Computed values

clean (111) facet of Cu, reaction Hf(NEtMe)4 → Hf(NEtMe)3* + NEtMe* (Hf(NEtMe)4 = tetrakis(ethylmethylamido)hafnium) at a full inhibitor layer of butylphosphonic acid (bound by BuPO3H2 → PC4H10O3* + ½ H2; 5.4 per nm²), 1.48 nm² cell by rev-vdW-DF2//r2SCAN+rVV10 (remark: not checked against measurements; a surface atom is drawn up, over an unknown barrier; from a constrained structure, not a true saddle; its electronic state is in doubt) => TS energy relative to separated reactants 3.14 eV, transition-state energy relative to the adsorbed state 3.67 eV, transition-state destabilization by the inhibitor (positive if raised), inhibited minus uninhibited surface at their respective best sites 4.01 eV
Cu2O(100) surface bearing 5.6 bridging OH groups per nm², representing the native oxide of copper, reaction Hf(NMe2)4 → Hf(NMe2)3* + NMe2* (Hf(NMe2)4 = tetrakis(dimethylamido)hafnium) at a full inhibitor layer of 3-hexyne (bound by hexyne + H* → C6H11*; 2.8 per nm²), 1.43 nm² cell by r2SCAN+rVV10 (remark: not checked against measurements; a higher saddle may lie on the way; an unconfirmed saddle) => TS energy relative to separated reactants 1.57 eV, transition-state energy relative to the adsorbed state 2.16 eV
methylated a-SiO2 (SiOCH model) with 2.8 Si-CH3 and 1.4 OH per nm², reaction RuCpEt(CO)2 → Ru(C5H5)Et(CO)* + CO (RuCpEt(CO)2 = dicarbonyl(cyclopentadienyl)(ethyl)ruthenium) at a full inhibitor layer of bis(dimethylamino)dimethylsilane (bound by SiMe2(NMe2)2 + H* → SiC4H12N* + C2H7N; 0.7 per nm²), 1.45 nm² cell by rev-vdW-DF2//r2SCAN+rVV10 (remark: not checked against measurements; from a constrained structure, not a true saddle; one patch of a glass that a learned potential made; the slab may have a lower form) => TS energy relative to separated reactants 2.46 eV, transition-state energy relative to the adsorbed state 3.06 eV, transition-state destabilization by the inhibitor (positive if raised), inhibited minus uninhibited surface at their respective best sites 1.07 eV
clean (0001) facet of Ru, reaction [C4H7O]* + Hf(OtBu)4 → OtBu* + [C4H7O]Hf(OtBu)3* (Hf(OtBu)4 = tetrakis(tert-butoxo)hafnium) at a full inhibitor layer of butanal (bound by butanal → C4H7O* + ½ H2; 3.8 per nm²), 1.57 nm² cell by optB88-vdW//r2SCAN+rVV10 (remark: not checked against measurements; from a constrained structure, not a true saddle) => TS energy relative to separated reactants 2.21 eV, transition-state energy relative to the adsorbed state 3.59 eV
amorphous Si3N4 with 4.3 NH2 and 4.3 NH per 100 Å² of surface, reaction N-H* + MoO2Cl2 → N-MoO2Cl* + HCl at a full inhibitor layer of benzenethiol (bound by PhSH + NH2* → C6H5S* + NH3; 3.4 per nm²), 1.16 nm² cell by ωB97M-V//r2SCAN+rVV10 (remark: not checked against measurements; its edge-sharing tetrahedra may be unusually reactive; one patch of a glass that a learned potential made; the slab has a lower form) => TS energy relative to separated reactants 0.89 eV, transition-state energy relative to the adsorbed state 1.56 eV, energy of the adsorbed products relative to the separated reactants 0.31 eV, net reaction energy with reactants and products at infinite separation 0.68 eV
non-crystalline Al2O3 with 7.2 surface OH groups per square nanometer, reaction [C4H10O3Si]H* + MoCl5 → [C4H10O3Si]MoCl4* + HCl at a full inhibitor layer of butyltrihydroxysilane (bound by Si(nBu)(OH)3 + OH* → SiC4H11O3* + H2O; 3.6 per nm²), less one molecule per cell,, 1.11 nm² cell by HSE06-D3(BJ)//r2SCAN+rVV10 (remark: not checked against measurements; one patch of a glass that a learned potential made; the reference layer relaxed to a lower form; the slab has a lower form) => TS energy relative to separated reactants -0.43 eV, transition-state energy relative to the adsorbed state 0.96 eV, net reaction energy with reactants and products at infinite separation -1.01 eV
non-crystalline HfO2 with 6.7 surface OH groups per square nanometer, reaction [C5H7O2]* + Hf(NEtMe)4 → NEtMe* + [C5H7O2]Hf(NEtMe)3* (Hf(NEtMe)4 = tetrakis(ethylmethylamido)hafnium) at a full inhibitor layer of acetylacetone (enol) (bound by Hacac + OH* → C5H7O2* + H2O; 3.3 per nm²), 1.19 nm² cell by rev-vdW-DF2//r2SCAN+rVV10 (remark: not checked against measurements; a higher saddle may lie on the way; an unconfirmed saddle; one patch of a glass that a learned potential made) => TS energy relative to separated reactants 1.90 eV
clean (110) facet of W, reaction [C8H18O3P]* + Mo(CO)6 → [C8H18O3P]Mo(CO)5* + CO at a full inhibitor layer of octylphosphonic acid (bound by OctPO3H2 → PC8H18O3* + ½ H2; 5.4 per nm²), less one molecule per cell,, 1.48 nm² cell by rev-vdW-DF2//r2SCAN+rVV10 (remark: not checked against measurements; from a constrained structure, not a true saddle; the reference layer relaxed to a lower form) => TS energy relative to separated reactants 4.94 eV, transition-state energy relative to the adsorbed state 5.36 eV